Computed values

Q: What does transition-state theory on rev-vdW-DF2//r2SCAN+rVV10 (no better than guessing on published processes) give for the initial uptake of Mo(CO)6 after the inhibitor pyrrole (100 Pa; a full layer wherever it stays) on bare Mo(110) versus amorphous Si₃N₄ with 4.3 NH₂ and 4.3 NH per nm² (gas-phase precursor at a pressure of 10 Pa) (remark: this method missed its lab check on sticking probabilities; first steps on ideal surfaces, not a film's selectivity; one patch of a glass that a learned potential made; the slab has a lower form; this approach missed its lab check on selectivity; uptake on Mo(110) may be too low; uptake on Si3N4 is rough)?
A: The log10 of the uptake rate on Mo(110) over that on Si3N4 (150 °C) is -0.5, the log10 of the uptake rate on Mo(110) over that on Si3N4 (250 °C) is -1.0 and the log10 of the uptake rate on Mo(110) over that on Si3N4 (350 °C) is -1.4.